Calculated properties

When ordered WNbS2Te0.5Se1.5 [Pm] is calculated with LAK (remark: doubtful: it includes the strain energy of another functional's geometry), the E_mix (ref. WNbS2Se2 and WNbS2Te2, both R3m) is 1.863 meV atom⁻¹.